Calculated properties

DFT (PBEsol) gives W on the Ti site in Heusler TiCo2Al in Fm-3m (12.5% W substitution) a density of states within about 0.4 eV of the Fermi level of 0.583 states/eV per atom, a spin polarisation near the Fermi level of 36.64 %, a net spin moment of the cell of 9.867 μB and a largest spin moment on one atom of 0.724 μB.
HSE06 hybrid DFT predicts that a neutral Zr-on-Rh antisite in Zr2MoRh in P4/mmm (32-atom cell) has a density of states within about 0.4 eV of the Fermi level of 0.643 states/eV per atom.
DFT-LDA predicts that MnFe4Al3 in P4/mmm has a density of states within about 0.4 eV of the Fermi level of 1.231 states/eV per atom, a spin polarisation near the Fermi level of 10.26 % and a largest spin moment on one atom of 1.513 μB.
HSE06 hybrid DFT predicts that Ni3Ag3Sn2 in Pmm2 has a density of states within about 0.4 eV of the Fermi level of 0.395 states/eV per atom.
DFT (PBEsol) gives a neutral Al vacancy defect (next to 8 Al, 1 Mo, 1 Ti and 2 W) in TiWMoAl9 in Fmm2 (calculated in a cell of 36 atoms) a density of states within about 0.4 eV of the Fermi level of 0.278 states/eV per atom.
vdW-DF-C09 gives La3Ir3Ga2 in P2_1/m a density of states within about 0.4 eV of the Fermi level of 0.653 states/eV per atom.
r2SCAN meta-GGA gives Au on the Pd site (site 2 of 3) in Lu3Pd4 in R-3 (1 of 16 replaced) a density of states within about 0.4 eV of the Fermi level of 0.463 states/eV per atom.
vdW-DF3-opt1 predicts that MoReS3Se in Pmm2 has a density of states within about 0.4 eV of the Fermi level of 0.498 states/eV per atom.
DFT (PBEsol) gives Ag on the Cu site (site 4 of 5) in SrMgCu10 in Pmmm (1 of 40 replaced) a density of states within about 0.4 eV of the Fermi level of 0.351 states/eV per atom.
r2SCAN meta-GGA gives RhCo2Ni9 in P4/mmm a density of states within about 0.4 eV of the Fermi level of 1.078 states/eV per atom, a spin polarisation near the Fermi level of -70.68 % and a largest spin moment on one atom of 2.051 μB.
vdW-DF-C09 predicts that Au2Ag7Ga2 in C2/m has a density of states within about 0.4 eV of the Fermi level of 0.268 states/eV per atom.
rev-vdW-DF2 gives a neutral Ba vacancy defect in BaMg6Sn2 in P4/mmm (calculated in a cell of 36 atoms) (remark: doubtful) a density of states within about 0.4 eV of the Fermi level of 0.390 states/eV per atom.
DFT (PBEsol) gives Pt5PdCo4Ni2 in Imm2 a density of states within about 0.4 eV of the Fermi level of 1.262 states/eV per atom, a spin polarisation near the Fermi level of -47.95 % and a largest spin moment on one atom of 1.916 μB.
HSEsol predicts that a neutral Ag vacancy defect in Ba4Ag2Ga in R-3m (calculated in a cell of 28 atoms) has a density of states within about 0.4 eV of the Fermi level of 0.684 states/eV per atom.
OFR2 predicts that Bi on the Se site (site 9 of 9) in Ta4MoSSe9 in Cm (1 of 27 replaced) has a density of states within about 0.4 eV of the Fermi level of 0.658 states/eV per atom.
DFT (PBEsol) gives La2Pd4ZnAl3 in C222 a density of states within about 0.4 eV of the Fermi level of 0.701 states/eV per atom.
r²SCAN+rVV10 gives B on the C site in Zr2AuC in P6_3/mmc (1 of 8 replaced) a density of states within about 0.4 eV of the Fermi level of 0.661 states/eV per atom.
GFN1-xTB (tight binding) predicts that a neutral Si vacancy (site 7 of 7) in SnSi7C2 in Cm (30-atom cell) has a density of states within about 0.4 eV of the Fermi level of 0.248 states/eV per atom.
HSE06 hybrid DFT gives YCu2Si2 in Fmmm a density of states within about 0.4 eV of the Fermi level of 0.180 states/eV per atom, a shear modulus (Hill average) of 81.27 GPa, a Young's modulus (Hill average) of 198.2 GPa, a Poisson's ratio (Hill average) of 0.220, a longitudinal speed of sound in a polycrystal of 6.276 km/s and a transverse speed of sound in a polycrystal of 3.762 km/s.
r2SCAN meta-GGA predicts that a neutral Y vacancy defect in YAuSi in P6_3mc (calculated in a cell of 24 atoms) has a density of states within about 0.4 eV of the Fermi level of 0.404 states/eV per atom.
DFT-LDA predicts that Zr3N2S in P63/mmc has a density of states within about 0.4 eV of the Fermi level of 0.310 states/eV per atom.
DFT (PBEsol) gives neutral Ag on the Zn site in Sc4Ag2ZnAl in R-3m (calculated in a cell of 32 atoms) a density of states within about 0.4 eV of the Fermi level of 0.955 states/eV per atom.
MVS gives HfPtTe4 in P-3m1 (remark: doubtful) a density of states within about 0.4 eV of the Fermi level of 0.160 states/eV per atom.
SOGGA gives MgHf2C in P6_3/mmc a density of states within about 0.4 eV of the Fermi level of 0.635 states/eV per atom.
HSE03 predicts that Fe on the Ni site (12-fold site) in ordered Ni2Ge0.5Si0.5 in P4mm (1 of 16 replaced) has a density of states within about 0.4 eV of the Fermi level of 0.257 states/eV per atom.
DFT (PBEsol) gives a neutral Ge vacancy defect (next to 8 Ni) in CoNi6Ge4 in P3m1 (calculated in a cell of 33 atoms) a density of states within about 0.4 eV of the Fermi level of 0.656 states/eV per atom.
r²SCAN+rVV10 gives In on the Al site in Cr4AlB6 in Cmmm (1 of 4 replaced) a density of states within about 0.4 eV of the Fermi level of 0.462 states/eV per atom.
HSE12s gives Sr3Pt8Zn in Cm a density of states within about 0.4 eV of the Fermi level of 0.353 states/eV per atom.
HSE06 hybrid DFT predicts that a neutral Ti vacancy defect in TiRhAl5 in P4/mmm (calculated in a cell of 28 atoms) has a density of states within about 0.4 eV of the Fermi level of 0.280 states/eV per atom.
r2SCAN meta-GGA gives a neutral Y vacancy defect in Mg3Y3PtCuAl in P3 (calculated in a cell of 27 atoms) a density of states within about 0.4 eV of the Fermi level of 0.677 states/eV per atom.
r²SCAN+SOC gives La on the Y site (site 3 of 3) in Mg4Y5Ag in P4/mmm (1 of 20 replaced) a density of states within about 0.4 eV of the Fermi level of 0.931 states/eV per atom.
DFT (PBEsol) predicts that SrPdIn in Pnma has a density of states within about 0.4 eV of the Fermi level of 0.516 states/eV per atom.